1. N_O defect near the interface between amorphous Al$_{2}$O$_{3}$ and the amorphous InGaZn$_{4}$O$_{7}$ beneath it, distance to interface 1 = 2.3 Å, in a-Al$_{2}$O$_{3}$, Al coordination number 4: DFT-HSE06 (remark: one site in one model; a metastable level; includes a wider rearrangement of the stack; not converged with the cell's size; its depth differs with its charge; this method missed its lab check; includes rebonding) unrelaxed trap level (+1 → +2, initial-state geometry) above the valence band top of amorphous InGaZn$_{4}$O$_{7}$ -0.14 eV, Franck-Condon relaxation energy in charge state +2 after the vertical transition from +1 1.69 eV, ΔQ between the relaxed geometries of charge states +2 and +1 12.2 amu^½ Å
2. N_O defect near the interface between amorphous HfO$_{2}$ and the amorphous InGaZn$_{4}$O$_{7}$ beneath it, at a depth of 2.9 Å in amorphous InGaZn$_{4}$O$_{7}$ from interface 2, with 1 Ga and 3 Zn nearest neighbors: DFT-HSE06 (remark: one site in one model; the glass itself may hold the carrier; includes a wider rearrangement of the stack; not converged with the cell's size; its depth differs with its charge; this method missed its lab check; includes rebonding) unrelaxed trap level (+3 → +4, initial-state geometry) above the valence band top of amorphous InGaZn$_{4}$O$_{7}$ 0.53 eV, Franck-Condon relaxation energy in charge state +4 after the vertical transition from +3 1.54 eV, ΔQ between the relaxed geometries of charge states +4 and +3 8.4 amu^½ Å